According to r2SCAN+rVV10, perovskite BaTiO3:La,Na (1 La_Ba + 1 Na_Ba per 8 f.u.) (lowest arrangement found, stress-free, space group Cm) (remark: not checked against measurements) has an effective number of nearest neighbors around Na of 10.6, a largest sodium shift from the ideal position of 0.27 Å, a mean lanthanum–ligand distance of 2.711 Å, a shortest nearest-neighbour bond length at La sites of 2.563 Å, an effective number of nearest neighbors around La of 11.5 and a largest lanthanum shift from the ideal position of 0.15 Å.